DFT results

DFT (r2SCAN) predicts that Ag2SiTe3 (Cm) ([100]–[010] shear strain: +6.75%) has a density of states within about 0.4 eV of the Fermi energy of 0.356 states/eV per atom, an E_strain of 2.112 meV atom⁻¹ and a shear stress τ of 0.326 GPa.
PET-OMat-S (machine-learned potential) predicts that La4Al2O (I4/mmm) has an atomic volume of 28.7 Å³ per atom.
PBEsol+DMFT gives Cu3Pt2Co2 (C2/m) (+1.5% biaxial strain parallel to (001), zero out-of-plane strain) a highest long-lived on-site d-electron moment in the paramagnetic (PM) phase of 1.469 μ_B, a max. d-shell μ_inst of 1.816 μ_B and a quasiparticle mass renormalisation of 5.302.
MN12-SX gives MgZr2Mo (P4/mmm) a computed bandgap energy of 0.00 eV.
hybrid DFT (HSE06) predicts that CdGeI4 (C2/m) (at 8 GPa) has a computed bandgap energy of 2.13 eV.
AM05 gives YPtSiGe (C2/m) a density of states within about 0.4 eV of the Fermi energy of 0.326 states/eV per atom.
mBEEF predicts that Pu2C3-type yttrium sesquicarbide (uniaxial strain ∥ [110]: -1%) has a density of states within about 0.4 eV of the Fermi energy of 0.277 states/eV per atom, an E_strain of -3.575 meV atom⁻¹ and a σ_uniaxial (tensile > 0) of -1.247 GPa.
DFT (PBEsol) predicts that Bi2CaO4 (Fd-3m) has an E_form of -1.69 eV/atom.
DFT (PBEsol) predicts that RhPd3La4 (P-1) (ordered P1 structure with 50% unlike-atom pairs) has an E_form of -0.76 eV/atom.
DFT (r2SCAN) predicts that Ti2NbCu12 (I4/m) (at 5 GPa) has a lattice parameter a of 5.669 Å, a lattice constant c of 11.34 Å, a density of 8.670 g/cm3, an average nearest-neighbour interatomic distance of 2.496 Å, a minimum first-shell coordination distance d_min of Cu of 2.476 Å and a longest Cu–neighbour distance in the first coordination sphere of 2.676 Å.
DFT (PBEsol) gives InIr2B (Cmcm) (uniaxial strain ∥ [010]: +1%) an atomic volume of 13.7 Å³ per atom.
LDA+SOC predicts that Ge6SiC (P3m1) has a density of states within about 0.2 eV of the Fermi energy of 0.087 states/eV per atom.
hybrid DFT (HSE06) gives SrPdPO6 (P312) a G_VRH of 55.90 GPa, an E_Hill of 146.0 GPa, an elastic stiffness constant C11 of 273.8 GPa, an elastic stiffness constant C12 of 128.5 GPa, an elastic stiffness constant C13 of 63.29 GPa and an elastic stiffness constant C33 of 151.2 GPa.
DFT (r2SCAN) gives TlAlIn6La8 (Fmm2) (remark: doubtful: it includes the strain energy of another functional's geometry) an E_form of -0.59 eV/atom.
PET-OMat-S (machine-learned potential) gives In2B2Al3As7 (R3m) (-3% biaxial strain parallel to (0001), zero out-of-plane strain) an E_strain of 19.50 meV atom⁻¹ and a mean in-plane stress (negative in compression) of -4.948 GPa.
DFT (PBEsol) predicts that Mn4Pt3 (R3) (at 15 GPa) (remark: not the ground state; doubtful: the cells may be in different spin or electronic states, so their differences needn't come from the stated change) has a density of states within about 0.2 eV of the Fermi energy of 1.253 states/eV per atom, a maximum spin magnetic moment on a single atom of 1.520 μ_B and a spin polarization ratio near the Fermi energy of 3.76 %.
MS2 gives HfNb3N4 (C2/m) a density of states within about 0.2 eV of the Fermi energy of 0.346 states/eV per atom.
When VC0.5 (alloy, orthorhombic, Pbcn) is measured, the band gap is 0 eV (a metal, no gap). DFT-LDA gives CV2 (P-3m1) a computed bandgap energy of 0.00 eV.
DFT (PBEsol) gives In6AgCuNi4 (P2/m) (uniaxial strain ∥ [100]: +2.4%) a computed bandgap energy of 0.00 eV.
DFT (r2SCAN) gives Y3TiAl2O9 (P-3m1) (on the lattice of La3TiAl2O9) an average nearest-neighbour interatomic distance of 2.021 Å and a mean bond length between the Y site and its 12 nearest neighbours of 2.718 Å.
hybrid DFT (HSE06) gives ordered PbMg3Se3.5S0.5 (Cm) a computed minimum direct energy gap of 2.492 eV.
rVV10 predicts that C4F4S3 (P-1) (remark: without LO-TO splitting) has a highest Γ-point phonon frequency of 1465 cm-1.
DFT (r2SCAN) gives VHf4C2N3 (I4mm) an atomic volume of 11.3 Å³ per atom.
MACE-MPA-0+D3(BJ) (machine-learned potential) gives SnHf3S7Se (P3m1) an elastic stiffness constant C44 of 8.01 GPa and a polycrystalline Poisson's ratio ν (Hill average) of 0.216.
DFT (PBEsol) predicts that SnCd3Pb2Te6 (P3m1) has a bulk elastic modulus of 51 GPa.
SCAN predicts that PtZrSi (P63mc) has a density of states within about 0.2 eV of the Fermi energy of 0.224 states/eV per atom.
PBEsol+DMFT predicts that FeWS2Se2 (C2/m) has a highest long-lived on-site d-electron moment in the paramagnetic (PM) phase of 1.737 μ_B, a max. d-shell μ_inst of 2.291 μ_B and a quasiparticle mass renormalisation of 2.919.
r2SCAN+SOC predicts that TiRh7 (Fm-3m) (+2% biaxial strain in the (110) plane, other dimensions held) has an E_strain of 21.02 meV atom⁻¹ and a mean in-plane stress (negative in compression) of 11.57 GPa.
DFT (r2SCAN) gives W2TaHfGe2 (P4mm) a density of 14.37 g/cm3, an average nearest-neighbour interatomic distance of 2.670 Å, a lattice parameter a of 3.761 Å, a lattice constant c of 7.127 Å and a mean bond length between the W site and its 8 nearest neighbours of 2.686 Å.
EAM (force field) gives Ag2PdPtFe6 (P4mm) (remark: doubtful: it relaxed to a cell whose proportions differ from the given one's by over 8%) an atomic volume of 13.4 Å³ per atom.
DFT (PBEsol) gives Ti2Te3 (R-3) (+1.5% biaxial strain in the (10-10) plane) an atomic volume of 24.3 Å³ per atom.
DFT (PBEsol) gives Pt5CoSi3 (I-4m2) (remark: without LO-TO splitting) a highest Γ-point phonon frequency of 427 cm-1.